Task: estimate the r2SCAN+D3(BJ) result for a neutral H interstitial in Na2ThF6 [P321] (27-atom cell).
Answer: total spin magnetic moment of the cell 1 Bohr magnetons and highest spin moment of any atom 0.347 Bohr magnetons

Q: What does DFT (LDA) give for Se-site Au (AuSe) in β-indium(II) selenide (on 1 of 16 sublattice sites) (remark: doubtful: the moment doesn't fit the electron count, so bands are partly filled on this k-mesh)?
A: The total spin magnetic moment of the cell is 0.831 Bohr magnetons and the highest spin moment of any atom is 0.087 Bohr magnetons.

Task: estimate the r2SCAN+rVV10 result for a neutral vacancy on the Hf sublattice (VHf) (site 1 of 2) in ZrHf3O8 [I-42m] (supercell of 24 atoms).
Answer: total spin magnetic moment of the cell 4 Bohr magnetons and highest spin moment of any atom 0.743 Bohr magnetons

Q: What does EV93 give for Se-site As (AsSe) (next to 1 Cu and 1 Nb) in NbCu2KSe4 [Pm] (on 1 of 16 sublattice sites)?
A: The total spin magnetic moment of the cell is 0.996 Bohr magnetons and the highest spin moment of any atom is 0.267 Bohr magnetons.

Q: What does DFT-r2SCAN give for Cl-site Se (SeCl) (site 2 of 2) in SnTl2SrCl6 [R3] (on 1 of 18 sublattice sites)?
A: The total spin magnetic moment of the cell is 1 Bohr magnetons and the highest spin moment of any atom is 0.279 Bohr magnetons.

Q: What does DFT-PBEsol give for a neutral vacancy on the Cu sublattice (VCu) (site 1 of 2) in Cu3SrO4 [P4/mmm] (supercell of 32 atoms) (remark: doubtful)?
A: The total spin magnetic moment of the cell is 0.687 Bohr magnetons.

Q: What does CAM-B3LYP give for S-site Fe (FeS) (site 1 of 3) in zirconium trisulphide [P21/m] (with 4.17% iron)?
A: The total spin magnetic moment of the cell is 2 Bohr magnetons and the highest spin moment of any atom is 2.683 Bohr magnetons.

Q: What does mTASK give for Al-site Si (SiAl) in AlSCl [P21/m] (on 1 of 8 sublattice sites)?
A: The total spin magnetic moment of the cell is 0.994 Bohr magnetons and the highest spin moment of any atom is 0.309 Bohr magnetons.

Task: estimate the r2SCAN+rVV10 result for Pt substituting for W in SrWO4 [C2/c] (1 in 4).
Answer: total spin magnetic moment of the cell 2 Bohr magnetons and highest spin moment of any atom 0.569 Bohr magnetons

Task: estimate the DFT-r2SCAN result for Zn-site Zr (ZrZn) in ordered chalcopyrite zinc tin diphosphide (on 1 of 10 sublattice sites).
Answer: total spin magnetic moment of the cell 2 Bohr magnetons and highest spin moment of any atom 0.704 Bohr magnetons

Q: What does DFT-PBEsol give for Mg-site Cu (CuMg) in Zn2CdMgSe4 [I-42m] (on 1 of 5 sublattice sites) (remark: doubtful: the moment doesn't fit the electron count, so bands are partly filled on this k-mesh)?
A: The total spin magnetic moment of the cell is 0.847 Bohr magnetons and the highest spin moment of any atom is 0.229 Bohr magnetons.

Q: What does DFT-PBEsol give for a neutral vacancy on the K sublattice (v_K) in VKCl6 [F-43m] (supercell of 32 atoms) (remark: doubtful)?
A: The total spin magnetic moment of the cell is 0.999 Bohr magnetons.

Task: estimate the r2SCAN+rVV10 result for O-site F (FO) in RhCs4O4 [I4/m] (on 1 of 16 sublattice sites) (remark: not the ground state).
Answer: total spin magnetic moment of the cell 9 Bohr magnetons and highest spin moment of any atom 1.464 Bohr magnetons

Q: What does MS0 give for Li-site K (KLi) (site 1 of 2) in IrLi3O4 [P-1] (on 1 of 18 sublattice sites)?
A: The total spin magnetic moment of the cell is 0.000 Bohr magnetons and the highest spin moment of any atom is 1.135 Bohr magnetons.

Task: estimate the DD-r2SCANH result for a neutral vacancy on the Be sublattice (VBe) in ZnBeS2 [I-42d] (supercell of 32 atoms) (remark: doubtful).
Answer: total spin magnetic moment of the cell 0.250 Bohr magnetons and highest spin moment of any atom 0.053 Bohr magnetons

Q: What does DFT-r2SCAN give for Ge-site Bi (BiGe) in zinc orthogermanate [I41/amd] (on 1 of 4 sublattice sites) (remark: doubtful)?
A: The total spin magnetic moment of the cell is 0.375 Bohr magnetons and the highest spin moment of any atom is 0.065 Bohr magnetons.

Q: What does DFT-PBEsol give for a neutral vacancy on the Na sublattice (VNa) in Pd3Na2O4 [Immm] (supercell of 36 atoms) (remark: doubtful)?
A: The total spin magnetic moment of the cell is 0.199 Bohr magnetons and the highest spin moment of any atom is 0.022 Bohr magnetons.

Task: estimate the DFT-PBEsol result for a neutral Ni vacancy (site 2 of 2) in Ni6CuGe [P-6m2] (24-atom cell) (remark: doubtful).
Answer: total spin magnetic moment of the cell 4.097 Bohr magnetons

Task: estimate the DFT-PBEsol result for a neutral Fe-on-Li antisite (site 4 of 4) in Li4NbFe3O12 [P2] (40-atom cell) (remark: not the ground state).
Answer: total spin magnetic moment of the cell 17 Bohr magnetons and highest spin moment of any atom 1.956 Bohr magnetons

Task: estimate the DFT-r2SCAN result for a neutral S antisite on the Au site (SAu) in AuK2AsS4 [P21/m] (supercell of 32 atoms).
Answer: total spin magnetic moment of the cell 1 Bohr magnetons and highest spin moment of any atom 0.282 Bohr magnetons

Q: What does r2SCAN+rVV10 give for a neutral vacancy on the Fe sublattice (VFe) in CaTi2O4-type ferrous chromite (supercell of 42 atoms) (remark: doubtful: the moment doesn't fit the electron count, so bands are partly filled on this k-mesh)?
A: The total spin magnetic moment of the cell is 3.348 Bohr magnetons and the highest spin moment of any atom is 3.712 Bohr magnetons.

Q: What does DFT-PBEsol give for a neutral vacancy on the Mg sublattice (VMg) (site 2 of 2) in ScMg2SbO6 [R3] (supercell of 40 atoms)?
A: The total spin magnetic moment of the cell is 2 Bohr magnetons and the highest spin moment of any atom is 0.240 Bohr magnetons.

Task: estimate the TASK result for Si-site Au (AuSi) in silicon(IV) oxide [I-42d] (on 1 of 16 sublattice sites).
Answer: total spin magnetic moment of the cell 0.999 Bohr magnetons and highest spin moment of any atom 0.245 Bohr magnetons

Q: What does DFT-r2SCAN give for O substituting for Cl in rock-salt KCl [Fm-3m] (12.5% O)?
A: The total spin magnetic moment of the cell is 1 Bohr magnetons and the highest spin moment of any atom is 0.783 Bohr magnetons.

Q: What does DFT-r2SCAN give for a neutral vacancy on the F sublattice (VF) in lutetium(III) fluoride [Pm-3m] (supercell of 32 atoms)?
A: The total spin magnetic moment of the cell is 1 Bohr magnetons.

Q: What does WC give for B-site Ge (GeB) (site 2 of 2) in strontium tetraborate [Pmn21] (on 1 of 16 sublattice sites)?
A: The total spin magnetic moment of the cell is 1 Bohr magnetons and the highest spin moment of any atom is 0.403 Bohr magnetons.

Task: estimate the r2SCAN+rVV10 result for Ga substituting for Zn (site 1 of 2) in Sn3ZnO4 [Amm2] (1 in 4).
Answer: total spin magnetic moment of the cell 1 Bohr magnetons and highest spin moment of any atom 0.159 Bohr magnetons

Task: estimate the DFT-PBEsol result for Si-site In (InSi) in ZnCaSi2O6 clinopyroxene (on 1 of 8 sublattice sites).
Answer: total spin magnetic moment of the cell 1 Bohr magnetons and highest spin moment of any atom 0.265 Bohr magnetons

Q: What does DFT-r2SCAN give for Ba-site Cs (CsBa) in W2Ba3O9 [R-3c] (on 1 of 6 sublattice sites)?
A: The total spin magnetic moment of the cell is 1 Bohr magnetons and the highest spin moment of any atom is 0.670 Bohr magnetons.

Q: What does DFT-r2SCAN give for S-site Br (BrS) in TlYSSe [P63mc] (on 1 of 8 sublattice sites)?
A: The total spin magnetic moment of the cell is 1 Bohr magnetons and the highest spin moment of any atom is 0.120 Bohr magnetons.

Q: What does DFT-HSE06 give for Zn-site In (InZn) in MnZn2PN4 [Fmm2] (on 1 of 8 sublattice sites) (remark: doubtful)?
A: The total spin magnetic moment of the cell is 0.250 Bohr magnetons and the highest spin moment of any atom is 4.133 Bohr magnetons.

Q: What does rVV10 give for Sc substituting for Zr in ZrRuI6 [P31m] (1 in 6)?
A: The total spin magnetic moment of the cell is 1 Bohr magnetons and the highest spin moment of any atom is 0.224 Bohr magnetons.